Computed values

r2SCAN+rVV10 with HSE06 band edges gives F on Se's site in 2H-MoSeS (P63mc) an unpaired electron number in the q = +1 state of 0.00, an unpaired electron number in the q = 0 state of 1 and an unpaired electron number in the q = -1 state of 0.00.
r²SCAN predicts that the (100) surface of FePSe (P21/c) (ending in Se over Fe) has an E_vac − E_F of 4.9 eV.
r2SCAN+rVV10 with HSE06 band edges gives interstitial O (Oᵢ) in anti-CdCl2-type cesium monoxide (growth conditions most conducive to defect formation) (remark: further charges may be stable) a defect formation enthalpy with the Fermi energy at midgap of 0.29 eV.
r2SCAN with HSE06 band edges gives V on La's site in LaV3O9 (P21/m) (remark: further charges may be stable) an unpaired electron number in the q = +2 state of 0.00, an unpaired electron number in the q = +1 state of 1 and an unpaired electron number in the q = -1 state of 3.